DFT results

the mean of r2SCAN and BEEF-vdW predicts that O2 on the Rh(111) surface with 1/2 monolayer of preadsorbed oxygen has an O2 dissociation barrier height of 0.45 eV, an energy of dissociative adsorption of O2 of -1.57 eV and a work function before O2 adsorption of 6.44 eV.